{"formula": "bare Co(0001) surface", "case": "surface Co atom (bonded to 9 Co, and to C of the adsorbate; level with the adsorbate-free surface's top heavy atom; one of 2 alike) beside the adsorbed product of the step ZnEt2 → ZnEt* + Et*, coverage 1.19 × 10¹⁴ cm⁻²", "xc": "r2SCAN+rVV10", "remark": "the product may have lower forms", "shortest bond length Co-Co [Å]": 2.42, "longest bond length Co-Co [Å]": 2.50, "bond length Co-C (to the adsorbate) [Å]": 2.17}